Ga2Al4AsSb5 [P3m1, #156] by r2SCAN+SOC → E_form -0.3 eV/atom